| Compound | Symmetry | Functional | Bulk modulus [GPa] |
|---|---|---|---|
| triclinic KBaP$_3$O$_9$ | P$\bar{1}$, no. 2 | r²SCAN+rVV10 | 47 |
| Heusler Pd$_2$HfAl | - | r²SCAN | 169 |
| orthorhombic Ba$_2$Sn$_2$Bi | Immm, no. 71 | r²SCAN | 35 |
| monoclinic GdNi$_2$B$_2$ | C2/c, no. 15 | r²SCAN | 170 |